compound	case	functional	remark	thermodynamic threshold energy at 0 K [eV]
dissociative ionization of gaseous TaCl2Br into TaClBr + Cl⁺ + 2 e⁻ by electron impact	-	B2GP-PLYP-D3(BJ)//ωB97X-D3(BJ)	not checked against measurements; a ground state's spin is unsure	17.64
gas-phase ion-pair formation e⁻ + ZnMe(OSiMe3) → Zn(OSiMe3)⁺ (rearranged) + CH3⁻ + e⁻	-	PBE0-D3(BJ)//ωB97X-D3(BJ)	not checked against measurements	9.35
dissociative ionization of gaseous MgH(NH2) into Mg(NH2) + H⁺ + 2 e⁻ by electron impact	-	B2GP-PLYP-D3(BJ)//ωB97X-D3(BJ)	not checked against measurements	16.46
gas-phase dissociative ionization e⁻ + RhCp(N2) → RhCp + N2⁺ + 2 e⁻	-	ωB97M-V//ωB97X-D3(BJ)	not checked against measurements; a ground state's spin is unsure	16.59
polar dissociation of an isolated GeO(OH) molecule to Ge(OH)⁺ and O⁻ by electron impact	-	r²SCAN-D4//ωB97X-D3(BJ)	not checked against measurements	9.82
the gas-phase dissociative ionization e⁻ + ZrCl3(OtBu) → ZrCl2(OtBu)⁺ + Cl + 2 e⁻	-	ωB97M-V//ωB97X-D3(BJ)	not checked against measurements	11.96
gas-phase ion-pair formation e⁻ + SnMe3(OAc) → SnMe2(OAc)⁺ + CH3⁻ + e⁻	-	ωB97M-V//ωB97X-D3(BJ)	not checked against measurements	8.77
the gas-phase dissociative ionization e⁻ + AlCl2(PH3) → AlCl(PH3) + Cl⁺ + 2 e⁻	-	PBE0-D3(BJ)//ωB97X-D3(BJ)	not checked against measurements	16.53
electron-impact dissociative attachment of CHFI gas forming CFI and H⁻	-	B2GP-PLYP-D3(BJ)//ωB97X-D3(BJ)	not checked against measurements	2.88
polar dissociation of an isolated TaClBr4 molecule to TaBr4⁺ and Cl⁻ by electron impact	-	ωB97M-V//ωB97X-D3(BJ)	not checked against measurements	6.88
gas-phase EI fragmentation CHF2CHF2 + e⁻ → [CHF2CF2]⁺ + H + 2e⁻	parent molecule: 1,1,2,2-tetrafluoroethane	CCSD(T)//ωB97X-D3(BJ)	-	13.32
gas-phase EI fragmentation Si(CF3)Cl2 + e⁻ → [Si(CF3)Cl]⁺ + Cl + 2e⁻	-	B2GP-PLYP-D3(BJ)//ωB97X-D3(BJ)	not checked against measurements	12.70
polar dissociation of an isolated SnHCl3 molecule to SnHCl2⁺ and Cl⁻ by electron impact	-	ωB97M-V//ωB97X-D3(BJ)	not checked against measurements	8.37
gas-phase dissociative ionization e⁻ + GeMe2Et → GeMe2 + C2H5⁺ + 2 e⁻	-	ωB97M-V//ωB97X-D3(BJ)	not checked against measurements; a structure keeps a stray imaginary mode	9.83
electron-impact dissociative attachment of SiHI gas forming SiH and I⁻	-	CCSD(T)//ωB97X-D3(BJ)	not checked against measurements	0.00
electron-induced cleavage of a free VCl3(NCO) molecule into neutral VCl3, the NCO⁺ fragment ion and 2 outgoing electrons	-	r²SCAN-D4//ωB97X-D3(BJ)	not checked against measurements	15.27